Simulation summary

r2SCAN+rVV10 predicts that SnLi2Se3 (No. 9) has a hole effective mass at 12° from the c* axis of 0.42 m_0, a hole effective mass at 12° from the a axis of 2.4 m_0 and a mh* (∥ b) of 3.8 m_0.
r2SCAN+rVV10 gives Ag5GdBa2Se6 (No. 12) a formation energy from the elements of -1.18 eV/atom.